antimony in place of an tantalum atom in amorphous Ta39Al14N47, average over sites | PBEsol on r2SCAN geometries (remark: not checked against measurements; a learned potential made the glass; some hops don't start from their lowest state; some hops differ from the host atom's; sites were chosen for an easy hop of the host's atom) | binding energy to a neighboring Ta vacancy (positive = attractive): -0.21 eV | excess activation energy of vacancy-mediated hopping over Ta's own (hop barrier difference less vacancy binding): -0.49 eV